Task: estimate the r²SCAN result for K(i) in fluorite CaF2.
Answer: Bader charge of the K atom (defect charge +1) 0.81 e